DFT results

Within DFT (LDA), cubic Ca3MgO in Pm-3m, #221 is found to have an E_form of -1.33 eV/atom.

Within DFT-PBEsol, orthorhombic IrMnNiTa in Pmmm, #47 is found to have a DOS near E_F (about ±0.2 eV) of 0.863 states/eV per atom, a mean magnitude of the group velocity on the Fermi surface of 3.204 10⁵ m/s, a spin polarization P close to the Fermi level of 6.50 %, a largest atomic spin magnetic moment of 1.961 Bohr magnetons, an orbital magnetic moment of the most magnetic element of 0.019 Bohr magnetons and a G_VRH of 129.4 GPa.